formula & symmetry & system & theory & remark & result \\
\hline
zinc blende BN & - & C-C pair (C$_\text{N}$–C$_\text{N}$), lowest-energy structure taken separately for each charge & HSE06 & a charge isn't stable at this strain; not checked against measurements & ε(+1/0) − E$_{VBM}$ at -2% (001) biaxial strain, lowest-energy orientation -0.307 eV; ε(+1/0) − E$_{VBM}$ at +2% (001) biaxial strain, lowest-energy orientation -0.093 eV; defect level E(+1/0) − E$_v$ in the most stable orientation, uniaxially stressed along [110] to -1% strain -0.098 eV \\
3C-SiC & F-43m & O on C's site next to a vacancy of Si, in its lowest form at each charge & HSE06 & the spin is unsure; a charge isn't stable at this strain; not checked against measurements & ε(0/-1) − E$_{VBM}$ at -2% (001) biaxial strain, lowest-energy orientation 2.056 eV; ε(0/-1) − E$_{VBM}$ at +2% (001) biaxial strain, lowest-energy orientation 1.944 eV; defect level E(0/-1) − E$_v$ in the most stable orientation, uniaxially stressed along [110] to +1% strain 2.144 eV \\